Q: What does r2SCAN give for Nb5In [P4/mmm]?
A: The average volume per atom is 19 A^3/atom.

Task: estimate the AM05 result for Cd substituting for Ga in Mg5Ga2 [C2/c] (1 in 8).
Answer: near-Fermi-level density of states (DOS, window half-width ≈ 0.4 eV) 0.340 states/eV per atom

Q: What does SG4 give for P incorporated on the S sublattice (P_S) (site 3 of 3) in trigonal TiPtS3Se [P3m1, trigonal] (1 in 12) (remark: doubtful: it includes the strain energy of another functional's geometry)?
A: The substitutional energy is 1.6 eV.

Task: estimate the PBEsol result for the (10-10) surface of C14 CeOs2 [P63/mmc] (13.8 Å film).
Answer: theoretical energy band gap 0.0 eV
Experimentally, bulk CeOs2 (C14 (MgZn2 type), P63/mmc) has a band gap of 0 eV (a metal, no gap).

Task: estimate the rMS-RPBEl result for tetragonal LaCu2GaSn [P4/nmm, tetragonal] (remark: doubtful: it includes the strain energy of another functional's geometry).
Answer: ΔE_f -0.5 eV atom⁻¹

Q: What does PBEsol give for the (10-10) face of rhombohedral Ba2NF [R-3m, rhombohedral] (8.0 Å film)?
A: The workfunction is 1.8 eV.

Q: What does r2SCAN give for Ti incorporated on the Sc sublattice (Ti_Sc) in monoclinic ScZrCoGe2 [C2/m, monoclinic] (25% Ti)?
A: The near-Fermi-level density of states (DOS, window half-width ≈ 0.4 eV) is 0.578 states/eV per atom.

Q: What does PET-OMat-S+D3(BJ) (machine-learned potential) give for Pb incorporated on the Sb sublattice (Pb_Sb) (next to 6 Se) in triclinic ScSbSe2Te [P1, triclinic] (1 in 6)?
A: The substitutional energy is -0.3 eV.